Calculated properties

r2SCAN+rVV10 gives the Ag(001)/P4mm-PbZr0.5Ti0.5O3(001)/Ag(001) junction in short circuit (17 cation planes thick, ending in (Zr,Ti)O2, ordered alloy, fcc Ag strained to fit the film, abrupt single-domain model, planes counted from the interface that the polarization points away from) (remark: not checked against measurements) a mean cation Bader charge in cation plane 13 of 2.46 e, a mean cation Bader charge in cation plane 14 of 1.40 e, a mean cation Bader charge in cation plane 15 of 2.46 e, a mean cation Bader charge in cation plane 16 of 1.40 e and a mean cation Bader charge in cation plane 17 of 2.29 e. r2SCAN+rVV10 predicts that a P4mm PbTiO3(001) slab between two RuO2-terminated SrRuO3(001) electrodes held at the same potential (17 cation planes thick, ending in PbO, cubic perovskite SrRuO3 strained to fit the film, abrupt single-domain model, planes counted from the interface that the polarization points away from) (remark: not checked against measurements) has a mean cation Bader charge in cation plane 13 of 1.43 e, a mean cation Bader charge in cation plane 14 of 2.31 e, a mean cation Bader charge in cation plane 15 of 1.43 e, a mean cation Bader charge in cation plane 16 of 2.30 e and a mean cation Bader charge in cation plane 17 of 1.43 e.